Computed values

compound  space group  functional  D_calc [g/cc]  formation energy with respect to competing phases [meV/atom]  atomization energy per atom [eV per atom]
Ti2Ru4SnGe  I41/amd, tetragonal  DFT (r2SCAN)  9.88  12  5.90